We ran HISS on the oxygen-vacancy–hydrogen complex near the interface of o-Hf₀.₅Zr₀.₅O₂(100) grown on a-SiO₂ (5.7 Å deep in a-SiO₂, measured from interface 1) (remark: one site in one model; the same calculation in HSE06 missed its lab check) and found that its thermodynamic transition level (+1/0) with respect to the valence band maximum of orthorhombic Hf₀.₅Zr₀.₅O₂ is 4.83 eV and its thermodynamic transition level (0/-1) with respect to the valence band maximum of orthorhombic Hf₀.₅Zr₀.₅O₂ is 6.04 eV.